[LAK on r²SCAN geometries] InGaZnO4 (amorphous, low density, 4.75 g/cm³), Ga atom (bonded to 4 O; 3.76 Å from the defect) at interstitial H (charge +1; as a hydroxyl; nearest metals Zn at 2.4 Å, Zn at 2.4 Å, Ga at 2.7 Å, In at 2.9 Å and Zn at 3.4 Å) (remark: such values missed their lab check; a learned potential made the glass): ⁷¹Ga QCC (C_Q) = 13.1 MHz
[LAK on r²SCAN geometries] amorphous In-Ga-Zn-O (In:Ga:Zn = 1:2:1), Ga atom (bonded to 5 O; to 4 O without the defect; 3.28 Å from the defect) at an O vacancy holding one H (charge +1; as H on metal; the missing O was bonded to 3 Ga; nearest metals Ga at 1.7 Å, Ga at 2.7 Å, Zn at 3.2 Å, Ga at 3.3 Å and Zn at 3.5 Å) (remark: such values missed their lab check; a learned potential made the glass): ⁷¹Ga QCC (C_Q) = 22.2 MHz
[HSE06 on r²SCAN geometries] Ga2O3 in the amorphous phase, Ga atom (bonded to 5 O; 3.81 Å from the defect) at an O vacancy holding one H (charge -1; as H on metal; the missing O was bonded to 3 Ga; nearest metals Ga at 1.7 Å, Ga at 1.9 Å, Ga at 2.3 Å, Ga at 3.4 Å and Ga at 3.6 Å) (remark: such values missed their lab check; a learned potential made the glass; metals trap two of the electrons, and in HSE06 such forms are almost never as stable as charge +1): ⁷¹Ga QCC (C_Q) = 12.7 MHz